Simulation summary

Q: What does rev-vdW-DF2 give for *CH$_{3}$CH$_{2}$CH$_{2}$CH$_{3}$ → *CH$_{3}$CH$_{2}$CH$_{2}$CH$_{2}$ + *H over Ni(111)?
A: The transition-state C–H bond length for the bond being broken is 1.62 Å, the TS imaginary mode frequency with a frozen slab (absolute value) is 855 cm⁻¹, the q$_{Bader}$(ads) at the TS is -0.12 e and the zero-point vibrational energy correction to the forward reaction barrier is -0.15 eV.

Task: estimate the GGA-PBEsol result for the band of the antisymmetric Si-Cl stretch of Cl bonded to Si (2 modes per cell) at the reacting site after the step SiCl2(g) + Cl* → SiCl3* (at a surface Ge atom next to Ge) on (2×1) phase of Cl-covered Si(001) (2.4 nm² cell) (remark: the product may have lower forms).
Answer: intensity-weighted harmonic frequency ΣI_iω_i/ΣI_i 581 cm⁻¹

Q: What does HSE give for Pd replacing Hf in monoclinic HfO$_{2}$ (remark: less sure for a partly filled d or f shell; a charge may not be stable; the host's gap may be too narrow)?
A: The trap level E$_{t}$ − E$_{v}$ (0/-1) is 2.32 eV, the trap depth E$_{c}$ − E$_{t}$ (0/-1) is 3.37 eV, the trap level E$_{t}$ − E$_{v}$ (-1/-2) is 2.46 eV and the trap depth E$_{c}$ − E$_{t}$ (-1/-2) is 3.22 eV.

Q: What does optB88-vdW//rev-vdW-DF2 give for the reaction MoCp(CO)2(NO)* → Mo(cyclo[CCHCHCHCH])(CO)2(NO)* + H* on Mo(321) (remark: this method puts whole depositions too far uphill)?
A: The ΔE$_{rxn}$ (species adsorbed separately) is -0.39 eV.

Q: What does GGA-PBEsol give for Al_1 on clean InP(110) (unreacted with the surface) (remark: the same calculation in r2SCAN+rVV10 missed its lab check; may include a change of the surface itself)?
A: The adsorption energy relative to the isolated gas-phase atom (positive = exothermic) is 2.69 eV.

Q: What does scalar-relativistic r2SCAN give for an isolated pair of neutral Pd and La atoms (lowest electronic state found, spin-unrestricted)?
A: The total spin squared ⟨S²⟩ at an interatomic distance of 0.8 Å is 3.76, the total spin squared ⟨S²⟩ at an interatomic distance of 0.9 Å is 0.75, the total spin squared ⟨S²⟩ at an interatomic distance of 1 Å is 0.77, the total spin squared ⟨S²⟩ at an interatomic distance of 1.1 Å is 0.77, the total spin squared ⟨S²⟩ at an interatomic distance of 1.2 Å is 0.77 and the total spin squared ⟨S²⟩ at an interatomic distance of 1.3 Å is 0.77.

Task: estimate the scalar-relativistic CCSD(T) result for an isolated pair of neutral Mg and Ni atoms (lowest electronic state found, relative to the separate atoms) (remark: not checked against measurements).
Answer: interaction energy at a separation of 1.8 Å 1.179 eV, interaction energy at a separation of 2 Å -0.027 eV and interaction energy at a separation of 2.2 Å -0.577 eV

Q: What does optB88-vdW//rev-vdW-DF2 give for SiBr$_{2}$CH$_{3}$(ads) → CH$_{3}$(ads) + SiBr$_{2}$(ads) on C54-phase TiSi$_{2}$(111) with Si termination (remark: not checked against measurements)?
A: The ΔE$_{rxn}$ (species adsorbed separately) is 0.39 eV.

Q: What does r2SCAN+rVV10 give for the reaction Hf-O-H* + HfCl4 → Hf-O-HfCl3* + HCl (next cycle's ligand exchange; following O-H* + HfCl4 → O-HfCl3* + HCl and then O-HfCl3* + H2O → O-HfCl2(OH)* + HCl and then O-HfCl2(OH)* + H2O → O-HfCl(OH)2* + HCl and then O-HfCl(OH)2* + H2O → O-Hf(OH)3* + HCl; the grafted Hf is bonded to one O and one OH of the surface) on α-cristobalite SiO$_{2}$(101) surface with a single-silanol density of 4.9 nm⁻² (1.63 nm² cell) (remark: not checked against measurements)?
A: The adsorption energy before reaction (negative if bound) is -2.03 eV, the energy change on going from the separated reactants to the separated products is -0.71 eV, the energy change from separated reactants to products still adsorbed on the surface is -0.87 eV and the energy of desorption of the gaseous product is 0.16 eV.

Task: estimate the transition-state theory on rev-vdW-DF2//r2SCAN+rVV10 (no better than guessing on published processes) result for the initial uptake of MoCl5 after the inhibitor butylphosphonic acid (100 Pa; a layer with a one-molecule gap in each cell wherever it stays, which leaves SiOCH with none) on uncovered Mo(110) compared with a SiOCH surrogate, methylated amorphous SiO$_{2}$ carrying 2.8 Si-bound CH$_{3}$ and 1.4 OH per nm² (precursor at 10 Pa) (remark: this method missed its lab check on sticking probabilities; first steps on ideal surfaces, not a film's selectivity; one patch of a glass that a learned potential made; the limits are for a further step that takes 1 s or no time; the slab may have a lower form; this approach missed its lab check on selectivity).
Answer: lower bound on the orders of magnitude by which uptake is faster on Mo(110) than on SiOCH at 250 °C -1.0 and orders of magnitude by which uptake on Mo(110) is faster than on SiOCH at 250 °C, upper limit 4.2

Q: What does r²SCAN give for trivalent Si center back-bonded to two Si atoms and one O atom near the interface of Si(001)/SiO$_{2}$/HfO$_{2}$ (0.6 Å into the Si from interface 1, the upper (001) face of Si against SiO2, total charge 0, reaction: Si• + H2S → Si-SH + H) (remark: one path at one site in one model; the released atom ends up bonded, not free; more than one step, with one saddle converged; not checked against measurements)?
A: The saddle-point energy relative to the neutral dangling bond and H$_{2}$S at infinite separation is 1.00 eV.

Task: estimate the PBEsol on HSE06 geometries result for an N dangling bond (backed by three Ga) (charge -1; 1.0 Å into the GaN from the interface at the N face (000-1) of GaN; nearest its centre are N at 0.0 Å, Ga at 1.8 Å and Ga at 1.8 Å) in a stack of SiO$_{2}$ on polar GaN surfaces (remark: atoms' shifts narrowly missed their lab check; one small model of the interface).
Answer: N 1s ΔBE due to the defect (initial state, single atom, r = 0.0 Å from the defect centre) -2.02 eV, defect-induced Ga 2p XPS binding energy shift in the initial-state approximation, averaged over 3 atoms located 1.8 Å from the center of the defect -0.92 eV, Ga 2p ΔBE due to the defect (initial state, single atom, r = 2.9 Å from the defect centre) -0.56 eV, defect-induced N 1s XPS binding energy shift in the initial-state approximation, averaged over 2 atoms located 3.0 Å from the center of the defect -0.66 eV, initial-state N 1s BE shift due to the defect for the atom with the lower of 2 distinct values 3.1 Å from its center -0.63 eV and initial-state N 1s BE shift due to the defect for the atom with the higher of 2 distinct values 3.1 Å from its center -0.50 eV